Simulation summary

crystal & symmetry & case & measured & method & remark & surface energy [J/m2] \\
\hline
BaS$_{2}$ (0 0 1) & Cmcm, orthorhombic & 15.0 Å film & - & r2SCAN meta-GGA & doubtful: it includes the strain energy of another functional's geometry & 0.38 \\
MoTiN$_{2}$ (10-10) & P-3m1, trigonal & 4.9 Å film & - & GGA-PBE & - & 1.81 \\
α-quartz SiO$_{2}$ (0001) & P3$_{2}$21, trigonal & 5.5 Å film & SiO2 (quartz, P3121): mean surface energy = 0.78 J/m² (powder) & SevenNet-l3i5 (machine-learned potential) & - & 2.20 \\
MoFeSi$_{2}$ (0 0 1) & P2$_{1}$, monoclinic & 14.0 Å film & - & PET-OMat-S (machine-learned potential) & - & 2.37 \\
ordered Sc$_{0.8}$Al$_{0.2}$N (0 1 0) & Immm, orthorhombic & 8.9 Å film & - & RPBE & doubtful: it includes the strain energy of another functional's geometry & 1.01 \\
GaIn$_{2}$AsSb$_{2}$ (0 1 0) & Imm2, orthorhombic & 13.5 Å film & - & PBE+D3 & - & 0.53 \\
GaInS$_{3}$ (11-20) & R3c, rhombohedral & 9.5 Å film & - & optB88-vdW & doubtful: it includes the strain energy of another functional's geometry & 0.50 \\
CaGaAl2As & P3m1 & (11-20) surface, 4.2 Å film & - & PET-OMat-S (machine-learned potential) & - & 0.65 \\
GeSiO4 & Cmmm & (100) surface, 12.1 Å film & - & GGA-PBE & doubtful: it includes the strain energy of another functional's geometry & 0.98 \\
Pb3S2Se & C2/m & (100) surface, 6.4 Å film & - & PW91 & doubtful: it includes the strain energy of another functional's geometry & 0.49 \\
Sn$_{2}$Cd$_{2}$Ni$_{3}$ (1 1 0) & C2/m, monoclinic & 3.9 Å film & - & GGA-PBE & - & 0.97 \\
CaSrNa$_{5}$P$_{3}$ (1 0 0) & I-4m2, tetragonal & 5.0 Å film & - & SevenNet-l3i5 (machine-learned potential) & - & 0.30 \\
IrRu (11-20) & P-6m2, hexagonal & 6.8 Å film & - & BLYP & doubtful: it includes the strain energy of another functional's geometry & 2.36 \\
HfCo$_{2}$Si$_{2}$ (1 0 0) & I4/mmm, tetragonal & 5.5 Å film & - & GGA-PBEsol & - & 2.87 \\
HfZrZn & I4mm & (110) surface, 9.1 Å film & - & GGA-PBEsol & - & 1.87 \\
Pt3Au2Cu & C2/m & (100) surface, 12.7 Å film & - & EAM (force field) & - & 1.88 \\